Simulation summary

Q: What does HSE12s give for Cu2NiLa in #160?
A: The density of states within about 0.2 eV of the Fermi level is 0.430 states/eV per atom and the mean Fermi velocity is 4.458 10⁵ m/s.

Q: What does MS-B86bl give for ZnPdLa2As2O2 in #115 (under uniaxial strain of +0.8% in the [100] direction)?
A: The density of states within about 0.2 eV of the Fermi level is 0.443 states/eV per atom.